YPb₂TaO₆ (P4/mmm, No. 123), lattice parameters set to ScPb₂TaO₆ values | PBE | min. optical phonon freq. at Γ (imag. as negative) -260.4 cm^-1
Bi₃Sb (Pm, No. 6) | LDA | min. optical phonon freq. at Γ (imag. as negative) 29.59 cm^-1
Ge₃As₄ (P6₃/m, No. 176) | r2SCAN | min. optical phonon freq. at Γ (imag. as negative) -130.1 cm^-1
WCo₂ (P-3m1, No. 164), lattice parameters set to WMo₂ values | PET-OMat-S (machine-learned potential) | min. optical phonon freq. at Γ (imag. as negative) 60.51 cm^-1
K₈Te₃Se (Pm-3m, No. 221) | PBE | min. optical phonon freq. at Γ (imag. as negative) 57.00 cm^-1 | average ε∞ 3.446 | n_avg (long-wavelength limit, mean over directions) 1.856 | optical birefringence (extraordinary minus ordinary) 0.000
PbZnTe₂ (R-3m, No. 166) | PET-MAD-S 1.6 (machine-learned potential) | min. optical phonon freq. at Γ (imag. as negative) -47.44 cm^-1
K₅Sr₂Bi₃ (I4/mmm, No. 139) | MACE-MPA-0 (machine-learned potential) | min. optical phonon freq. at Γ (imag. as negative) 26.33 cm^-1
anatase TiO2 (I41/amd), -1.5% biaxial strain in the (001) plane | PBE | min. optical phonon freq. at Γ (imag. as negative) 142.8 cm^-1 | average ε∞ 6.599 | n_avg (long-wavelength limit, mean over directions) 2.569 | optical birefringence (extraordinary minus ordinary) -0.120 [experimental value: unstrained TiO2 (anatase, I41/amd): electronic permittivity = 6.25 (single crystal, from square of refractive index), refractive index = 2.49 (visible), size of the birefringence = 0.07 (single crystal, at 589 nm)]
Sc₄InN₅ (C2/m, No. 12) | r2SCAN+D3(BJ)-ATM | min. optical phonon freq. at Γ (imag. as negative) 134.5 cm^-1 | average ε∞ 8.641 | n_avg (long-wavelength limit, mean over directions) 2.939
HfTiCl₈ (P2, No. 3), +1.5% uniaxial deformation along [001] | PBE+D3(BJ) | min. optical phonon freq. at Γ (imag. as negative) 38.28 cm^-1 | average ε∞ 3.514
hexagonal-diamond Ge (P63/mmc) | optB86b-vdW (remark: doubtful: the k-mesh, or the interpolation on it, may be too coarse) | min. optical phonon freq. at Γ (imag. as negative) 46.13 cm^-1
Ta₂C (ditantalum carbide) (R-3m, No. 166) | PBEsol | min. optical phonon freq. at Γ (imag. as negative) 135.8 cm^-1